Computed values

1. La₅Si₃O (Fmmm): r2SCAN+SOC density of states within about 0.4 eV of the Fermi level 0.786 states/eV per atom